First-principles data

| Crystal | System | Theory | Remark | Result |
|---|---|---|---|---|
| Si(001)-(2×1):H surface (termination intact outside the sites involved) | band of the Ge-Si stretch of SiH2 bonded to C and Ge (one mode per cell) at the reacting site after the step SiH3CH3(g) → SiH2CH3* + H* (at the two atoms of one dimer (bare Ge and bare Ge)), A_cell = 2.4 nm² | rev-vdW-DF2 | not checked against measurements; the product may have lower forms | infrared intensity (per cell, field normal to the surface) 0.0 km/mol |
| (101) surface of α-cristobalite SiO2 with 4.9 Q³ silanols/nm² | band of the Si-O stretch of OH bonded to Hf and Si (mixed with the motion of the slab's own bonds; one mode per cell) at the reacting site after the step O-H* + Hf(OMe)4 → O-Hf(OMe)3* + MeOH, A_cell = 1.6 nm² | GGA-PBEsol | not checked against measurements; the product may have lower forms; rough, from few k-points | infrared intensity (per cell, summed over both in-plane directions) 170 km/mol |
| hydroxylated (-111) face of monoclinic-phase HfO2 with singly coordinated OH at 2.3 nm⁻² and bridging OH at 2.3 nm⁻² | band of the bend of OH bonded to two Hf (the 4th highest in wavenumber of 4 such; one mode per cell) at the reacting site after the step O-H* + WF6 → O-WF5* + HF, A_cell = 1.3 nm² | GGA-PBEsol | not checked against measurements; the product may have lower forms; rough, from few k-points | infrared intensity (per cell, summed over both in-plane directions) 140 km/mol |
| β-Si3N4(0001) with 6.0 NH2/nm² and 6.0 NH/nm² | band of the bend of NH bonded to two Si (the 3rd highest in wavenumber of 4 such; one mode per cell) at the reacting site after the step N-H* + Si(nPr)Cl3 → N-Si(nPr)Cl2* + HCl, A_cell = 1.5 nm² | r²SCAN+rVV10 | not checked against measurements; the product may have lower forms | infrared intensity (per cell, field normal to the surface) 6.0 km/mol |
| otherwise H-covered Ge(110) | band of the bend of GeH bonded to three Ge (2 modes per cell) at the reacting site before the step AsH3(g) → AsH2* + H* (at two bonded surface atoms (bare Ge and bare Ge)), 1.4 nm² cell | r²SCAN+rVV10 | not checked against measurements; this method's intensities are noisy on Si and Ge, and weak ones by twofold or more | infrared intensity (per cell, field normal to the surface) 0.6 km/mol |
| hydroxylated α-Al2O3(0001), with 15.3 bridging OH per nm² | band of the C-H stretch of CH bonded to two C (the higher in wavenumber of 2 such; one mode per cell) at the reacting site after the step O-H* + Hf(MeCp)2Me(OMe) → O-Hf(MeCp)2(OMe)* + CH4, 1.4 nm² cell | GGA-PBEsol | not checked against measurements; the product may have lower forms | infrared intensity (per cell, field normal to the surface) 7.3 km/mol |